Simulation summary

Compound & Space group & System & Functional & Remark & Result \\
\hline
PdCuZnAl & F-43m & (110) surface, 10.6 Å film & DFT (PBEsol) & doubtful: the k-mesh, or the interpolation on it, may be too coarse & electronic density of states near the Fermi level (within about 0.2 eV) 0.324 states/eV per atom \\
Ce2Ni2Sn & Immm & (001) surface, 7.7 Å film & PBEsol+SOC & - & electronic density of states near the Fermi level (within about 0.2 eV) 2.770 states/eV per atom; highest spin moment of any atom 0.770 μ_B; max. abs. orbital moment on a single atom 0.639 μ_B \\